First-principles data

crystal  space group  functional  plasma frequency [eV]  rms Fermi velocity [×10⁵ m/s]  resistivity times mean free path [×10⁻¹⁶ Ω m²]  lowest plasma frequency [eV]  highest plasma frequency [eV]  resistivity times mean free path along best axis [×10⁻¹⁶ Ω m²]
Ce₃Pb₅Sn₂  Cmmm  r2SCAN meta-GGA  3.26  4.58  23.3  2.72  3.71  19.0